{"formula": "Ca2Ta2O7 (calcium pyrotantalate)", "sg": "C2/m", "xc": "HLE16", "orientationally averaged electronic relative permittivity εr,∞": 3.103, "directionally averaged long-wavelength refractive index": 1.761}
{"formula": "AlN2Sc", "sg": "C2/m", "case": "biaxially strained by -1.5% in the (100) plane", "xc": "PBEsol", "remark": "doubtful", "orientationally averaged electronic relative permittivity εr,∞": 8.311, "directionally averaged long-wavelength refractive index": 2.883}
{"formula": "Li2MgPbSSe3", "sg": "P1", "xc": "PBEsol", "remark": "doubtful", "orientationally averaged electronic relative permittivity εr,∞": 6.866, "directionally averaged long-wavelength refractive index": 2.620}
{"formula": "RbNa2LaI6", "sg": "R3", "xc": "r²SCAN+D3(BJ)", "orientationally averaged electronic relative permittivity εr,∞": 3.206, "directionally averaged long-wavelength refractive index": 1.791, "ne − no": -0.002}